r2SCAN meta-GGA predicts that CdHg5S4Te2 (P3m1) (+1% uniaxial strain along [11-20]) has an energy relative to the unstrained cell of 0.279 meV/atom and a uniaxial stress, positive in tension of 0.351 GPa. DFT-LDA gives Ca2SSe (#166) (+1.5% uniaxial strain along [0001], other dimensions held) an energy relative to the unstrained cell of 1.679 meV/atom and a uniaxial stress, positive in tension of 1.561 GPa. PET-OMAD-S (machine-learned potential) gives ZrNi4Ag (F-43m) (-1.2% biaxial strain in the (001) plane) an energy relative to the unstrained cell of 3.478 meV/atom and a mean in-plane stress, positive in tension of -3.708 GPa. PET-OMAD-S+D3(BJ) (machine-learned potential) gives HgTe (#216) (+2% uniaxial strain along [111], other dimensions held) an energy relative to the unstrained cell of 2.979 meV/atom and a uniaxial stress, positive in tension of 1.363 GPa. DFT (PBEsol) gives GeSi7 (#115) (-3% uniaxial strain along [001]) an energy relative to the unstrained cell of 6.563 meV/atom and a uniaxial stress, positive in tension of -3.272 GPa. DFT (PBEsol) predicts that NaCdPO4 (I-4) (+1.5% biaxial strain in the (100) plane) has an energy relative to the unstrained cell of 1.478 meV/atom and a mean in-plane stress, positive in tension of 1.013 GPa. PET-OMat-S+D3(BJ) (machine-learned potential) predicts that diamond (C) (+3% biaxial strain in the (110) plane) has an energy relative to the unstrained cell of 35.99 meV/atom and a mean in-plane stress, positive in tension of 32.23 GPa. rVV10 predicts that Ga4TeS3 (#156) (-1.5% biaxial strain in the (0001) plane) has an energy relative to the unstrained cell of 3.873 meV/atom and a mean in-plane stress, positive in tension of -1.726 GPa. SevenNet-l3i5 (machine-learned potential) predicts that Sc3MgO (#221) (+3% shear strain between [110] and [001]) has an energy relative to the unstrained cell of 2.244 meV/atom and a shear stress of 1.331 GPa. DFT (PBEsol) gives CaSrBa2S4 (#10) (+1.5% uniaxial strain along [100]) an energy relative to the unstrained cell of 1.260 meV/atom and a uniaxial stress, positive in tension of 0.968 GPa. PET-OMAD-S (machine-learned potential) predicts that Hg3BeS4 (#121) (+0.5% biaxial strain in the (001) plane) has an energy relative to the unstrained cell of 0.218 meV/atom and a mean in-plane stress, positive in tension of 0.320 GPa. r2SCAN meta-GGA predicts that TaRu3Ge2 (P4/mmm) (+0.8% uniaxial strain along [001]) (remark: doubtful) has an energy relative to the unstrained cell of 0.807 meV/atom. CHGNet 0.3.0 (machine-learned potential) predicts that CoSb2-type IrN2 (-2.4% biaxial strain in the (010) plane) (remark: doubtful) has an energy relative to the unstrained cell of 16.78 meV/atom and a mean in-plane stress, positive in tension of -14.03 GPa. optB86b-vdW gives Ge5SSe2Te2 (#160) (+2% biaxial strain in the (0001) plane) an energy relative to the unstrained cell of 5.623 meV/atom and a mean in-plane stress, positive in tension of 1.847 GPa. r2SCAN meta-GGA predicts that Li2TlGaTe4 (I-4) (+1% uniaxial strain along [001]) has an energy relative to the unstrained cell of 0.207 meV/atom and a uniaxial stress, positive in tension of 0.209 GPa. PET-OMat-S+D3(BJ) (machine-learned potential) gives AlCuCOCl4 (#2) (+1% uniaxial strain along [100], other dimensions held) an energy relative to the unstrained cell of 0.537 meV/atom and a uniaxial stress, positive in tension of 0.089 GPa. PET-OMat-S+D3(BJ) (machine-learned potential) predicts that ThNa2P2 (#164) (+1.5% uniaxial strain along [0001]) has an energy relative to the unstrained cell of 0.797 meV/atom and a uniaxial stress, positive in tension of 0.713 GPa. DFT-LDA predicts that Tl2Al2SSe3 (#156) (-3% biaxial strain in the (0001) plane) has an energy relative to the unstrained cell of 15.88 meV/atom and a mean in-plane stress, positive in tension of -4.067 GPa. r2SCAN meta-GGA gives zinc-blende SiGe (F-43m) (+1.2% uniaxial strain along [001]) an energy relative to the unstrained cell of 1.174 meV/atom and a uniaxial stress, positive in tension of 1.483 GPa. r²SCAN+D4 gives BeHgZnS3 (Imm2) (-0.75% biaxial strain in the (100) plane) an energy relative to the unstrained cell of 1.006 meV/atom and a mean in-plane stress, positive in tension of -1.113 GPa. MACE-MPA-0 (machine-learned potential) gives InHg2CuTe4 (#8) (+3.6% biaxial strain in the (010) plane, other dimensions held) an energy relative to the unstrained cell of 21.36 meV/atom and a mean in-plane stress, positive in tension of 2.585 GPa. PBEsol+D3(BJ) gives Zn2BeSTe2 (#186) (+3% biaxial strain in the (11-20) plane) an energy relative to the unstrained cell of 15.79 meV/atom and a mean in-plane stress, positive in tension of 3.784 GPa. DFT-LDA predicts that In2Ca2S5 (#164) (+1.6% biaxial strain in the (0001) plane) has an energy relative to the unstrained cell of 3.198 meV/atom and a mean in-plane stress, positive in tension of 1.457 GPa. GFN1-xTB (tight binding) gives Al2In3P2As3 (#160) (+0.5% biaxial strain in the (0001) plane) an energy relative to the unstrained cell of 0.352 meV/atom and a mean in-plane stress, positive in tension of 0.482 GPa. optPBE-vdW gives ZnGaInO4 (#160) (-1% biaxial strain in the (0001) plane) an energy relative to the unstrained cell of 2.162 meV/atom and a mean in-plane stress, positive in tension of -2.682 GPa. DFT (PBEsol) predicts that SnPbSSe (#10) (+1.6% biaxial strain in the (010) plane) has an energy relative to the unstrained cell of 4.293 meV/atom and a mean in-plane stress, positive in tension of 1.593 GPa. DFT-LDA gives LiNbO3-type TiMgO3 (+1% biaxial strain in the (10-10) plane) an energy relative to the unstrained cell of 2.000 meV/atom and a mean in-plane stress, positive in tension of 3.175 GPa. r²SCAN+rVV10 gives CdI2-type SiS2 (P-3m1) (+0.75% uniaxial strain along [11-20]) an energy relative to the unstrained cell of 0.611 meV/atom and a uniaxial stress, positive in tension of 1.479 GPa. r2SCAN meta-GGA predicts that LiSi2P3 (#44) (+2.25% shear strain between [001] and [100]) has an energy relative to the unstrained cell of 1.408 meV/atom and a shear stress of 1.051 GPa. DFT (PBEsol) predicts that NbBaP2O8 (#12) (+0.75% uniaxial strain along [100]) has an energy relative to the unstrained cell of 0.199 meV/atom and a uniaxial stress, positive in tension of 0.366 GPa. DFT (PBEsol) gives Li2SnGeSe3S (Cm) (+1.6% biaxial strain in the (100) plane, other dimensions held) an energy relative to the unstrained cell of 3.302 meV/atom and a mean in-plane stress, positive in tension of 1.400 GPa. DFT (PBEsol) gives Ag3As11 (#8) (+1% biaxial strain in the (001) plane) an energy relative to the unstrained cell of 1.088 meV/atom.